Calculations on monoclinic (P21/c) ZrO2 with Y on 6.25% of the cation sites and compensating vacancies on 1.56% of the O sites (clamped to the polar phase's (001) plane at 0% biaxial strain, in its own lowest orientation, one quasi-random Zr30Y2O63 cell) with r2SCAN+rVV10 yield a mean Born effective charge of Y of 3.93 e, a mean Born effective charge of Zr of 5.26 e and a mean Born effective charge of O of -2.63 e.

Calculations on Y-doped tetragonal (P42/nmc) HfO2 with Y on 6.25% of cation sites and compensating vacancies on 1.56% of O sites (polar-phase (111) in-plane lattice, ε∥ = 0%, this phase in its lowest-energy epitaxial orientation, single quasirandom Hf30Y2O63 supercell) with r2SCAN+rVV10 (remark: the tetragonal cell is distorted, and is tetragonal only on average) yield a mean Born effective charge of Y of 3.95 e, a mean Born effective charge of Hf of 5.21 e and a mean Born effective charge of O of -2.61 e.

With r2SCAN+rVV10, we obtain for tetragonal (P42/nmc) Hf0.5Zr0.5O2 with Y on 6.25% of the cation sites and compensating vacancies on 1.56% of the O sites (clamped to the polar phase's (111) plane at +1% biaxial strain, in its own lowest orientation, one quasi-random Hf15Zr15Y2O63 cell) (remark: the tetragonal cell is distorted, and is tetragonal only on average) a mean Born effective charge of Y of 3.96 e, a mean Born effective charge of Hf of 5.24 e, a mean Born effective charge of Zr of 5.34 e and a mean Born effective charge of O of -2.64 e.

Calculations on ZrO2:Y,Sc (P21/c monoclinic), Y on 6.25% and Sc on 6.25% of cation sites, compensating vacancies on 3.12% of O sites (σ = 0, single SQS configuration, Zr28Y2Sc2O62) with r2SCAN+rVV10 yield a mean Born effective charge of Y of 3.96 e, a mean Born effective charge of Zr of 5.22 e, a mean Born effective charge of Sc of 3.90 e and a mean Born effective charge of O of -2.61 e.

Calculations on HfO2:Y,Ce (P21/c monoclinic), Y on 12.5% and Ce on 6.25% of cation sites, compensating vacancies on 3.12% of O sites (σ = 0, single SQS configuration, Hf26Y4Ce2O62) with r2SCAN+rVV10 yield a mean Born effective charge of Y of 3.94 e, a mean Born effective charge of Hf of 5.09 e, a mean Born effective charge of Ce of 5.28 e and a mean Born effective charge of O of -2.56 e.

With r2SCAN+rVV10, we obtain for polar orthorhombic (Pca21) ZrO2 with Y on 6.25% of the cation sites, compensating vacancies on 1.56% of the O sites and uncompensated vacancies on 3.12% of the O sites (stress-free, one quasi-random Zr30Y2O61 cell) a mean Born effective charge of Y of 3.86 e, a mean Born effective charge of Zr of 5.26 e and a mean Born effective charge of O of -2.71 e.

With r2SCAN+rVV10, we obtain for yttrium and vanadium co-doped tetragonal-phase ZrO2 (P42/nmc), at 9.38% and 9.38% of cation sites, respectively (σ = 0, single SQS configuration, Zr26Y3V3O64) a mean Born effective charge of Y of 4.08 e, a mean Born effective charge of Zr of 5.48 e, a mean Born effective charge of V of 4.94 e and a mean Born effective charge of O of -2.65 e.

Calculations on polar orthorhombic HfO2 (space group 29) with cation-site Y at 6.25% and compensating O vacancies on 1.56% of the O sublattice (σ = 0, single SQS configuration, Hf30Y2O63) with r2SCAN+rVV10 yield a mean Born effective charge of Y of 3.96 e, a mean Born effective charge of Hf of 5.17 e and a mean Born effective charge of O of -2.59 e.

Calculations on yttrium and phosphorus co-doped tetragonal-phase Hf0.5Zr0.5O2 (P42/nmc), at 9.38% and 9.38% of cation sites, respectively (σ = 0, single SQS configuration, Hf13Zr13Y3P3O64) with r2SCAN+rVV10 (remark: the tetragonal cell is distorted, and is tetragonal only on average) yield a mean Born effective charge of Y of 4.01 e, a mean Born effective charge of Hf of 5.22 e, a mean Born effective charge of Zr of 5.32 e, a mean Born effective charge of P of 4.06 e and a mean Born effective charge of O of -2.52 e.

With r2SCAN+rVV10, we obtain for monoclinic P21/c ZrO2 co-doped with Y (12.5%) and Nb (12.5%) on the cation sublattice (σ = 0, single SQS configuration, Zr24Y4Nb4O64) a mean Born effective charge of Y of 3.96 e, a mean Born effective charge of Zr of 5.34 e, a mean Born effective charge of Nb of 6.30 e and a mean Born effective charge of O of -2.64 e.

With r2SCAN+rVV10, we obtain for tetragonal (P42/nmc) Hf0.5Zr0.5O2 with Y on 12.5% of the cation sites and Ta on 12.5% of the cation sites (stress-free, one quasi-random Hf12Zr12Y4Ta4O64 cell) a mean Born effective charge of Y of 4.02 e, a mean Born effective charge of Hf of 5.32 e, a mean Born effective charge of Zr of 5.41 e, a mean Born effective charge of Ta of 6.03 e and a mean Born effective charge of O of -2.64 e.

Calculations on monoclinic P21/c ZrO2 co-doped with Y (12.5%) and W (6.25%) on the cation sublattice (σ = 0, single SQS configuration, Zr26Y4W2O64) with r2SCAN+rVV10 yield a mean Born effective charge of Y of 4.01 e, a mean Born effective charge of Zr of 5.32 e, a mean Born effective charge of W of 6.78 e and a mean Born effective charge of O of -2.62 e.